Calculations on a shorted capacitor of polar (Pca21) Hf0.5Zr0.5O2 (111) between Ir(111) electrodes (6 cation planes thick, ordered alloy, fcc Ir strained to fit the film, abrupt single-domain model, polarization counted from cubic fluorite, polarized from bottom to top, with one O vacancy just above cation plane 1 from the bottom (by its place in the cubic fluorite), on a site that is fourfold in the bulk, one per 45 Å², neutral cell) with PBEsol with a finer k-mesh on r2SCAN+rVV10 geometries (remark: not checked against measurements; includes a local reversal of the film's polarization) yield a vacancy formation energy (relative to O2 at 0 K, uncorrected) of 3.67 eV.
With r2SCAN meta-GGA, we obtain for an In atom (bonded to 5 O; 3.99 Å from the defect) at an O vacancy holding one H (charge +1; as H on metal; the missing O was bonded to 3 Ga; nearest metals Ga at 1.6 Å, Ga at 2.8 Å, Ga at 2.9 Å, In at 3.1 Å and Ga at 3.5 Å) in amorphous indium gallium oxide with an atomic In:Ga ratio of 1:2 (remark: not checked against measurements; a learned potential made the glass; without the cell's charged background, about 0.2 eV higher per unit of positive charge; with the core hole its sign may differ) an initial-state In 1s binding-energy shift (relative to its element's mean in the defect-free film) of 0.25 eV and an initial-state In 1s binding-energy shift (relative to the same atom without the defect) of 0.03 eV.
Calculations on the reaction H2O(g) → OH* + H* (dissociative adsorption; OH goes to the Ga atom and H to the As atom) at two top atoms that face each other across a trough (bare Ga and bare As) on clean GaAs(110) (1.35 nm² cell) with transition-state theory on rev-vdW-DF2//r2SCAN+rVV10 (remark: r2SCAN+rVV10 missed its lab check on barriers) yield a log10 of the rate of crossing the barrier in s⁻¹ (from the gas at 1 Torr, per free site, 400 °C) of 2.2, a log10 of the rate of crossing the barrier in s⁻¹ (from the gas at 1 Torr, per free site, 550 °C) of 2.3, a log10 of the rate of crossing the barrier in s⁻¹ (from the gas at 1 Torr, per free site, 700 °C) of 2.4, a log10 of the rate constant of crossing the barrier in s⁻¹ (from the adsorbed state, 400 °C) of 7.4, a log10 of the rate constant of crossing the barrier in s⁻¹ (from the adsorbed state, 550 °C) of 8.4 and a log10 of the rate constant of crossing the barrier in s⁻¹ (from the adsorbed state, 700 °C) of 9.1.
With rev-vdW-DF2 on r2SCAN+rVV10 geometries, we obtain for the reaction Si-O + H2S → Si-SH + H-O of one molecule with one Si-O bond in BPSG (Si28B6P4O75 model, Si:B:P = 14:3:2) (at one Si–O–B site with a 140° angle, chosen for a low-energy product, scissile bond 1.6 Å, 4 O on the attacked Si, 1 B and 1 Si on the leaving O) (remark: barely checked against measurements; the glass is a bond-switching model; probably about 0.2 eV too low, to judge by coupled cluster on molecules) a transition-state energy (relative to the free gas and the empty glass) of 1.89 eV and an activation barrier (from the molecule's lowest state beside the bond) of 2.19 eV.
Calculations on the reaction Si-O + NH3 → Si-NH2 + H-O of one molecule with one Si-O bond in a-Hf2Si2O5N2 (single Si–O bond (1.59 Å) selected for a low-lying transition state, with the Si under attack coordinated by 3 O + 1 N and the leaving O coordinated by 1 Si + 1 Hf, angle to the bond 132°) with rev-vdW-DF2 on r2SCAN+rVV10 geometries (remark: barely checked against measurements; a learned potential made the glass; other bonds change too; probably about 0.2 eV too low, to judge by coupled cluster on molecules; the search is unsure in glasses with a metal; the highest of 3 saddles) yield a transition-state energy (relative to the free gas and the empty glass) of 0.52 eV.
Calculations on Pb_{Zn} in ZnO (charge state 0, orientational average) with HSE06 (partly with r2SCAN force constants) + T-matrix and Boltzmann transport (remark: the same calculation in r2SCAN missed its lab check) yield a threshold defect concentration (lowering the lattice thermal conductivity at 300 K by 10%) of 3.6e+18 cm⁻³ and a threshold defect concentration (lowering the lattice thermal conductivity at 300 K by 50%) of 9.8e+19 cm⁻³.
With HSE06 hybrid DFT, we obtain for V_{Sb} in GaSb (most favourable atomic arrangement for each defect charge) (remark: not checked against measurements) a relaxation volume (charge +1, Fermi level at the valence band top) of -10.4 Å³, a relaxation volume (charge +1, Fermi level at the conduction band bottom) of 14.2 Å³, a slope of the formation energy with tensile biaxial strain in the (001) plane (charge +1, Fermi level at the valence band top, minimum over orientations) of 10 meV/%, a slope of the formation energy with tensile biaxial strain in the (001) plane (charge +1, Fermi level at the valence band top, maximum over orientations) of 100 meV/%, a slope of the formation energy with tensile strain under uniaxial stress along [110] (charge +1, Fermi level at the valence band top, minimum over orientations) of -13 meV/% and a slope of the formation energy with tensile strain under uniaxial stress along [110] (charge +1, Fermi level at the valence band top, maximum over orientations) of 110 meV/%.
With r2SCAN meta-GGA, we obtain for V_{N}–Mg_{Ga} in GaN (total spin moment of 0 μB in the +2 charge state and 1 μB in the +1 charge state) (remark: one charge is never the lowest (negative U); such energies were too low in their lab check) a vertical emission energy if radiative (electron capture at charge +2) of 1.23 eV and a vertical photoionization energy (hole release from charge +2) of 1.13 eV.
With HSE06 on r2SCAN+rVV10 geometries, we obtain for layered hexagonal Al0.67Sc0.33N co-doped with 4.17 cat% Mg and 4.17 cat% Ti, held flat (cell and ions relaxed to zero stress, single Al28Sc16Ti2Mg2N48 SQS cell) (remark: this method missed its lab check) a theoretical band gap (counting any defect levels) of 2.2 eV.
Calculations on Hg_{Ti} in rutile TiO2 [P4_2/mnm] (total spin moment of 1 μB in the +1 charge state and 0 μB in the 0 charge state) with DD-r2SCAN + one-dimensional multiphonon theory with HSE06 coupling (remark: one charge is never the lowest (negative U); depends on the cell's size; other routes probably dominate; such values missed their lab check badly, and real capture can be far faster) yield a direct multiphonon capture cross-section at 300 K (electron capture at charge +1) of 3.2e-21 cm².
Calculations on a surface Hf atom (bonded to 6 O, and to Cl of the adsorbate; 3.0 Å below the adsorbate-free surface's top heavy atom) beside intact adsorbed AlMeCl2 on a-HfO2 functionalized with OH at 6.7 groups/nm² (surface coverage 0.84 nm⁻²) with r2SCAN on r2SCAN+rVV10 geometries (remark: one small patch, and a learned potential made the glass; partly dissociated, with a bond stretched by over 18%) yield a Bader charge of Hf (ground state) of 2.65 e and a Bader charge of Hf (with the core hole, counting its charge) of 2.78 e.
Calculations on Cu [Fm-3m] (fully relaxed (111)[1-10] shear deformation) with RPBE yield a true shear stress (at 1.4% shear strain) of 0.43 GPa, a true shear stress (at 3.5% shear strain) of 1.04 GPa, a true shear stress (at 7% shear strain) of 1.86 GPa, a true shear stress (at 10.5% shear strain) of 2.30 GPa, a true shear stress (at 12.2% shear strain) of 2.37 GPa and a true shear stress (at 14% shear strain) of 2.34 GPa.